DFT results

With r²SCAN, we obtain for orthorhombic CuPd3 (Cmmm, orthorhombic) a net magnetization of 0.00 μB/atom.

Calculations on monoclinic LaGeSe3 (P21/c, monoclinic) with r2SCAN+rVV10 yield a net magnetization of 0.00 μB/atom.

Calculations on triclinic Sc10C3O8 (P-1, triclinic) with r²SCAN yield a net magnetization of 0.00 μB/atom.

With r2SCAN+rVV10, we obtain for In2Se3 (P31m) a net magnetization of 0.00 μB/atom.

With r²SCAN, we obtain for tetragonal Ru4Sr3O16 (P-4, tetragonal) (remark: the magnetic order is undecided) a net magnetization of 0.09 μB/atom.

Calculations on CaGd4Bi4O13 (C2/m) with r²SCAN (remark: the magnetic order is undecided) yield a net magnetization of 0.32 μB/atom.

With r²SCAN, we obtain for NaGe2SiP3 (Pmc21) a net magnetization of 0.00 μB/atom.

With GGA-PBEsol, we obtain for orthorhombic Ga2In2Ti7B8 (Pmn21, orthorhombic) a net magnetization of 0.00 μB/atom.

With r2SCAN+rVV10, we obtain for monoclinic Bi2Sr4O (P21/c, monoclinic) a net magnetization of 0.00 μB/atom.

Calculations on V2MnSi6 (C222) with r²SCAN yield a net magnetization of 0.11 μB/atom.

Calculations on rhombohedral ReScMgN4 (R3, rhombohedral) with r²SCAN yield a net magnetization of 0.00 μB/atom.

With r2SCAN+rVV10, we obtain for tetragonal Hg2Mg3Se5 (I-4m2, tetragonal) a net magnetization of 0.00 μB/atom.